formula, symmetry, system, functional, remark, result
tetragonal Sc2HfAg, P4/mmm, -, r²SCAN, -, "Drude plasma energy (mean over directions) 3.803 eV; Drude plasma energy (in the basal plane) 4.208 eV; Drude plasma energy (along c) 2.823 eV; resistivity times mean free path, ρλ (mean over directions) 12.50 10⁻¹⁶ Ω m²; resistivity times mean free path, ρλ (in the basal plane) 10.40 10⁻¹⁶ Ω m²; resistivity times mean free path, ρλ (along c) 20.98 10⁻¹⁶ Ω m²"
rhombohedral Ag3Al, R-3m, -, r²SCAN, -, "Drude plasma energy (mean over directions) 7.274 eV; Drude plasma energy (in the basal plane) 7.253 eV; Drude plasma energy (along c) 7.316 eV; resistivity times mean free path, ρλ (mean over directions) 10.91 10⁻¹⁶ Ω m²; resistivity times mean free path, ρλ (in the basal plane) 10.32 10⁻¹⁶ Ω m²; resistivity times mean free path, ρλ (along c) 12.31 10⁻¹⁶ Ω m²"
tetragonal Zr2AuAg, I4/mmm, cell parameters taken from Zr2AuZn, PBEsol, doubtful, Drude plasma energy (mean over directions) 6.838 eV; Drude plasma energy (in the basal plane) 7.144 eV
LaIn2, Imma, -, PBEsol, -, "Drude plasma energy (mean over directions) 2.673 eV; resistivity times mean free path, ρλ (mean over directions) 24.18 10⁻¹⁶ Ω m²"
cubic Zr3ZnC, Pm-3m, -, PBEsol, -, "Drude plasma energy (mean over directions) 3.840 eV; resistivity times mean free path, ρλ (mean over directions) 15.53 10⁻¹⁶ Ω m²; Poisson's ratio (Hill average) 0.230; longitudinal speed of sound in a polycrystal 6.388 km/s; transverse speed of sound in a polycrystal 3.784 km/s; elastic Debye temperature 477.4 K"
tetragonal TaCuRhZn, I-4m2, -, PBEsol, doubtful, "Drude plasma energy (mean over directions) 2.942 eV; Drude plasma energy (in the basal plane) 3.044 eV; resistivity times mean free path, ρλ (mean over directions) 9.807 10⁻¹⁶ Ω m²; resistivity times mean free path, ρλ (in the basal plane) 9.649 10⁻¹⁶ Ω m²"
orthorhombic BaAgAl2Si, Imm2, -, r²SCAN, doubtful, "Drude plasma energy (mean over directions) 3.886 eV; resistivity times mean free path, ρλ (mean over directions) 24.61 10⁻¹⁶ Ω m²"
tetragonal CuIn2, P4/nmm, -, r²SCAN, -, "Drude plasma energy (mean over directions) 8.168 eV; Drude plasma energy (in the basal plane) 8.489 eV; Drude plasma energy (along c) 7.485 eV; resistivity times mean free path, ρλ (mean over directions) 9.834 10⁻¹⁶ Ω m²; resistivity times mean free path, ρλ (in the basal plane) 9.130 10⁻¹⁶ Ω m²; resistivity times mean free path, ρλ (along c) 11.63 10⁻¹⁶ Ω m²"
cubic CdY3C, Pm-3m, cell parameters taken from MgY3C, PBEsol, -, "Drude plasma energy (mean over directions) 2.166 eV; resistivity times mean free path, ρλ (mean over directions) 14.34 10⁻¹⁶ Ω m²"
rhombohedral Zn3Cd, R-3m, -, r²SCAN, -, "Drude plasma energy (mean over directions) 10.50 eV; Drude plasma energy (in the basal plane) 11.27 eV; Drude plasma energy (along c) 8.752 eV; resistivity times mean free path, ρλ (mean over directions) 7.109 10⁻¹⁶ Ω m²; resistivity times mean free path, ρλ (in the basal plane) 6.183 10⁻¹⁶ Ω m²; resistivity times mean free path, ρλ (along c) 10.15 10⁻¹⁶ Ω m²"
tetragonal ScIr3Al2, P4/mmm, -, r²SCAN, doubtful, Drude plasma energy (mean over directions) 3.684 eV
orthorhombic Lu2Pd2Si, Immm, -, r²SCAN, -, "Drude plasma energy (mean over directions) 4.485 eV; resistivity times mean free path, ρλ (mean over directions) 13.21 10⁻¹⁶ Ω m²"
rhombohedral Ga2TeSe, R-3m, -, r²SCAN, doubtful: the differences between the cells may be largely numerical noise or rounding, "Drude plasma energy (mean over directions) 7.354 eV; resistivity times mean free path, ρλ (mean over directions) 10.17 10⁻¹⁶ Ω m²"
HfZnCuAl, F-43m, -, r²SCAN, -, "Drude plasma energy (mean over directions) 4.583 eV; resistivity times mean free path, ρλ (mean over directions) 17.19 10⁻¹⁶ Ω m²"
cubic MgZr3N, Pm-3m, -, N12, -, "Drude plasma energy (mean over directions) 3.571 eV; resistivity times mean free path, ρλ (mean over directions) 17.26 10⁻¹⁶ Ω m²; Poisson's ratio (Hill average) 0.237; longitudinal speed of sound in a polycrystal 6.619 km/s; transverse speed of sound in a polycrystal 3.887 km/s; elastic Debye temperature 490.0 K"
hexagonal TaNiSb, P6_3/mmc, -, r²SCAN, -, "Drude plasma energy (mean over directions) 3.433 eV; Drude plasma energy (in the basal plane) 3.474 eV; resistivity times mean free path, ρλ (mean over directions) 14.65 10⁻¹⁶ Ω m²; resistivity times mean free path, ρλ (in the basal plane) 14.06 10⁻¹⁶ Ω m²; resistivity times mean free path, ρλ (along c) 15.97 10⁻¹⁶ Ω m²"
trigonal Cd5Cu, P-3m1, -, PBEsol, -, "Drude plasma energy (mean over directions) 8.476 eV; Drude plasma energy (in the basal plane) 8.834 eV; Drude plasma energy (along c) 7.712 eV; resistivity times mean free path, ρλ (mean over directions) 9.156 10⁻¹⁶ Ω m²; resistivity times mean free path, ρλ (in the basal plane) 8.381 10⁻¹⁶ Ω m²; resistivity times mean free path, ρλ (along c) 11.23 10⁻¹⁶ Ω m²"
cubic TaPdCu4, F-43m, -, PBEsol, -, "Drude plasma energy (mean over directions) 3.927 eV; resistivity times mean free path, ρλ (mean over directions) 10.67 10⁻¹⁶ Ω m²; Poisson's ratio (Hill average) 0.305; longitudinal speed of sound in a polycrystal 5.265 km/s; transverse speed of sound in a polycrystal 2.789 km/s; elastic Debye temperature 398.5 K"
rhombohedral Cu2In, R3m, -, r²SCAN, -, "Drude plasma energy (mean over directions) 7.980 eV; Drude plasma energy (in the basal plane) 7.798 eV; Drude plasma energy (along c) 8.331 eV; resistivity times mean free path, ρλ (mean over directions) 9.100 10⁻¹⁶ Ω m²; resistivity times mean free path, ρλ (in the basal plane) 9.227 10⁻¹⁶ Ω m²; resistivity times mean free path, ρλ (along c) 8.857 10⁻¹⁶ Ω m²"
LaInC, P4/nmm, -, r²SCAN, -, "Drude plasma energy (mean over directions) 4.845 eV; Drude plasma energy (in the basal plane) 5.726 eV; Drude plasma energy (along c) 2.205 eV; resistivity times mean free path, ρλ (mean over directions) 14.87 10⁻¹⁶ Ω m²; resistivity times mean free path, ρλ (in the basal plane) 10.93 10⁻¹⁶ Ω m²; resistivity times mean free path, ρλ (along c) 53.12 10⁻¹⁶ Ω m²"
cubic La3Cd, Pm-3m, -, PBEsol, -, "Drude plasma energy (mean over directions) 4.592 eV; resistivity times mean free path, ρλ (mean over directions) 11.15 10⁻¹⁶ Ω m²"
hexagonal LuAuSi, P6_3/mmc, -, r²SCAN, -, "Drude plasma energy (mean over directions) 3.926 eV; Drude plasma energy (in the basal plane) 3.818 eV; Drude plasma energy (along c) 4.133 eV; resistivity times mean free path, ρλ (mean over directions) 19.64 10⁻¹⁶ Ω m²; resistivity times mean free path, ρλ (in the basal plane) 26.20 10⁻¹⁶ Ω m²; resistivity times mean free path, ρλ (along c) 13.08 10⁻¹⁶ Ω m²"
In2NSb, R3m, -, r²SCAN, -, "Drude plasma energy (mean over directions) 3.436 eV; Drude plasma energy (in the basal plane) 3.875 eV; resistivity times mean free path, ρλ (mean over directions) 27.36 10⁻¹⁶ Ω m²; resistivity times mean free path, ρλ (in the basal plane) 22.72 10⁻¹⁶ Ω m²"
monoclinic CaAg2P, Cm, -, PBEsol, doubtful: the differences between the cells may be largely numerical noise or rounding, "Drude plasma energy (mean over directions) 3.530 eV; resistivity times mean free path, ρλ (mean over directions) 20.04 10⁻¹⁶ Ω m²"